{"compound": "ZrN (zirconium nitride)", "space_group": "Fm3̄m", "system": "tensile loading in the [111] direction, uniaxial stress state", "method": "r2SCAN", "remark": "past the first instability in r2SCAN", "transverse strain (along [1-10], at 35% tensile strain) [%]": -4.2, "transverse strain (along [1-10], at 37.5% tensile strain) [%]": -4.1, "transverse strain (along [1-10], at 40% tensile strain) [%]": -4.1, "transverse strain (along [1-10], at 42.5% tensile strain) [%]": -4.2, "transverse strain (along [1-10], at 45% tensile strain) [%]": -4.2, "transverse strain (along [1-10], at 47.5% tensile strain) [%]": -4.4}
{"compound": "SiO₂ (silica)", "space_group": "P4₂/mnm", "system": "rutile-type structure, uniaxial tension along [001], other stresses relaxed", "method": "r2SCAN", "transverse strain (along [100], at 15% tensile strain) [%]": -3.6}
{"compound": "Ni2Si", "space_group": "Pnma", "system": "Co2Si-type structure, axes b < a < c, in tension along [001], other stresses relaxed", "method": "r2SCAN", "transverse strain (perpendicular to the load and to [100], at 1% tensile strain) [%]": -0.2, "transverse strain (perpendicular to the load and to [100], at 2.5% tensile strain) [%]": -0.6, "transverse strain (perpendicular to the load and to [100], at 5% tensile strain) [%]": -1.5, "transverse strain (perpendicular to the load and to [100], at 7.5% tensile strain) [%]": -2.3, "transverse strain (perpendicular to the load and to [100], at 10% tensile strain) [%]": -3.3, "transverse strain (perpendicular to the load and to [100], at 12.5% tensile strain) [%]": -4.2}
{"compound": "TiO₂ (titanium dioxide)", "space_group": "P4₂/mnm", "system": "rutile-type structure, uniaxial tension along [100], other stresses relaxed", "method": "r2SCAN", "remark": "past the first instability in r2SCAN", "transverse strain (perpendicular to the load and to [010], at 2.5% tensile strain) [%]": -0.4, "transverse strain (perpendicular to the load and to [010], at 5% tensile strain) [%]": -0.8, "transverse strain (perpendicular to the load and to [010], at 7.5% tensile strain) [%]": -1.2, "transverse strain (perpendicular to the load and to [010], at 10% tensile strain) [%]": -1.6, "transverse strain (perpendicular to the load and to [010], at 12.5% tensile strain) [%]": -1.9, "transverse strain (perpendicular to the load and to [010], at 15% tensile strain) [%]": -2.3}
{"compound": "RuSi", "space_group": "Pm-3m", "system": "in compression along [100], other stresses relaxed", "method": "r2SCAN", "transverse strain (perpendicular to the load and to [010], at 0.8% compressive strain) [%]": 0.2, "transverse strain (perpendicular to the load and to [010], at 2% compressive strain) [%]": 0.4, "transverse strain (perpendicular to the load and to [010], at 4% compressive strain) [%]": 0.9, "transverse strain (perpendicular to the load and to [010], at 6% compressive strain) [%]": 1.4, "transverse strain (perpendicular to the load and to [010], at 8% compressive strain) [%]": 1.9, "transverse strain (perpendicular to the load and to [010], at 10% compressive strain) [%]": 2.5}
{"compound": "Ag (silver)", "space_group": "Fm3̄m", "system": "tensile loading in the [211] direction, uniaxial stress state", "method": "r2SCAN", "transverse strain (along [01-1], at 1% tensile strain) [%]": -0.5, "transverse strain (along [01-1], at 2.5% tensile strain) [%]": -1.1, "transverse strain (along [01-1], at 5% tensile strain) [%]": -1.8, "transverse strain (along [01-1], at 7.5% tensile strain) [%]": -2.3}
{"compound": "Ru (ruthenium)", "space_group": "P6₃/mmc", "system": "ordered substitutional alloy with Zn occupying 1/16 of the Ru sites, cell formula Ru₁₅Zn, SG P6̄m2, charge 0, tensile axis [0001], other σ_ij = 0", "method": "r2SCAN", "remark": "run without spin, though a magnetic state lies lower at the highest stress", "transverse strain (perpendicular to the load and to [2-1-10], at 15% tensile strain) [%]": -2.9, "transverse strain (perpendicular to the load and to [2-1-10], at 17.5% tensile strain) [%]": -3.3}
{"compound": "RuO₂ (ruthenium dioxide)", "space_group": "P4₂/mnm", "system": "rutile-type structure, uniaxial tension along [110], other stresses relaxed", "method": "r2SCAN", "remark": "run without spin, though a magnetic state lies lower at the highest stress; past the first instability in r2SCAN", "transverse strain (perpendicular to the load and to [001], at 5% tensile strain) [%]": 0.2, "transverse strain (perpendicular to the load and to [001], at 6.2% tensile strain) [%]": 0.3, "transverse strain (perpendicular to the load and to [001], at 7.5% tensile strain) [%]": 0.5, "transverse strain (perpendicular to the load and to [001], at 8.8% tensile strain) [%]": 0.9, "transverse strain (perpendicular to the load and to [001], at 9.4% tensile strain) [%]": 1.4}
{"compound": "Ti₅Si₃ (pentatitanium trisilicide)", "space_group": "P6₃/mcm", "system": "Mn₅Si₃-type, uniaxial tension along [101̄0], other stress components relaxed", "method": "r2SCAN", "remark": "past the first instability in r2SCAN", "transverse strain (along [-12-10], at 20% tensile strain) [%]": -5.1, "transverse strain (along [-12-10], at 22.5% tensile strain) [%]": -5.8, "transverse strain (along [-12-10], at 25% tensile strain) [%]": -6.5, "transverse strain (along [-12-10], at 27.5% tensile strain) [%]": -7.3, "transverse strain (along [-12-10], at 30% tensile strain) [%]": -7.0}
{"compound": "TiAl", "space_group": "P4/mmm", "system": "L10 structure, in compression along [110], other stresses relaxed", "method": "r2SCAN", "remark": "past the first instability in r2SCAN", "transverse strain (perpendicular to the load and to [001], at 26% compressive strain) [%]": 3.8, "transverse strain (perpendicular to the load and to [001], at 28% compressive strain) [%]": 4.5, "transverse strain (perpendicular to the load and to [001], at 30% compressive strain) [%]": 4.6}
{"compound": "CdSe", "space_group": "P63mc", "system": "wurtzite structure, in tension along [2-1-10], other stresses relaxed", "method": "r2SCAN", "transverse strain (along [0001], at 15% tensile strain) [%]": -4.5, "transverse strain (along [0001], at 17.5% tensile strain) [%]": -5.5, "transverse strain (along [0001], at 20% tensile strain) [%]": -6.6, "transverse strain (along [0001], at 21.4% tensile strain) [%]": -7.1, "transverse strain (along [0001], at 22% tensile strain) [%]": -7.4, "transverse strain (along [0001], at 22.5% tensile strain) [%]": -7.5}